Computed values

compound; symmetry; method; remark; formation energy referenced to the Cm phases of SrSnS2 and SrSnSe2 [meV per atom]
SrSnSeS; Cm; hybrid DFT (HSE06); doubtful: the cell and its end members may not have kept one structure; 7.660